Crystal	Case	Method	P-Si distance at the transition state (a bond that the reaction forms) [Å]	H-Si distance at the transition state (a bond that the reaction forms) [Å]	P-H distance at the transition state (a bond that the reaction breaks) [Å]	Lower bound on the transition state's imaginary frequency [cm-1]
otherwise hydrogen-covered silicon (001)-(2×1) surface	reaction PH3(g) → PH2* + H* (dissociative adsorption) at the two atoms of one dimer (bare Si and bare Si), 2.36 nm² cell	r2SCAN+rVV10	2.28	2.15	1.55	858